[r²SCAN] CsSn3 intermetallic (P63/mmc): calculated band gap = 0.00 eV
[HSE06] lithium vanadium tungsten oxide LiVWO6 (Cm): calculated band gap = 4.40 eV
[GW (G₀W₀@r2SCAN)] SbOBr (Ama2), start: r²SCAN: calculated band gap = 3.42 eV
[r²SCAN] LiPdBe2 intermetallic (F-43m): calculated band gap = 0.00 eV
[HSE06] tetragonal PdO (P42/mmc): calculated band gap = 0.97 eV [experimental value: band gap = 1.0 eV]
[r2SCAN+U] Na2MnTeO6 (R3): calculated band gap = 2.67 eV
[HSE06] sodium lithium fluoride NaLiF2 (P3m1): calculated band gap = 8.56 eV
[r²SCAN] lithium calcium rhodium nitride Li3Ca4RhN4 (Cmmm): calculated band gap = 0.99 eV
[PBE] TiW2Al8 (C2/m): calculated band gap = 0.00 eV
[DD-r2SCANH with spin-orbit coupling] mercury tin fluoride Hg3SnF6 (P-1): calculated band gap = 3.94 eV
[HSE06] VNCl4 (P-1): calculated band gap = 2.66 eV
[HSE06] AgCs2SbBr6 double perovskite: calculated band gap = 1.48 eV [experimental value: band gap = 1.64 eV (double perovskite, indirect)]
[r²SCAN] LiHfAuZn intermetallic (F-43m): calculated band gap = 0.80 eV
[GW (G₀W₀@r2SCAN)] Al2ScO3N (R3m): calculated band gap = 6.66 eV
[an optimally tuned hybrid with spin-orbit coupling] ZnMgSi2O6 orthopyroxene: calculated band gap = 7.76 eV
[r2SCAN+rVV10] scandium nickel silicide ScNiSi3 (Cmmm): calculated band gap = 0.00 eV